First-principles data

At the r²SCAN level, VDy$_{2}$LiO$_{6}$ [#6] shows a heat of formation of -3.2 eV/atom.